Simulation summary

With r2SCAN+rVV10, we obtain for Rb6Cl5F (space group No. 12) a distance to the next valence band of 0.00 eV.
With r2SCAN+rVV10, we obtain for ordered Hg0.25Cd0.75Se (space group No. 31) a distance to the next valence band of 0.00 eV.
Calculations on MgBeS2 (space group I-42d) with r2SCAN yield a distance to the next valence band of 0.01 eV.
Calculations on TiHf3Sr4O12 (space group No. 2) with r2SCAN yield a distance to the next valence band of 0.01 eV.
With r2SCAN, we obtain for W2CuErO8 (space group No. 2) a distance to the next valence band of 0.60 eV.
Calculations on VBa2N3 (space group No. 63) with r2SCAN yield a distance to the next valence band of 0.07 eV.
Calculations on GaCuIrTa (space group No. 216) with r2SCAN yield a distance to the next valence band of 0.00 eV.
With r2SCAN, we obtain for PuBaCs2O6 (space group No. 225) a distance to the next valence band of 0.00 eV.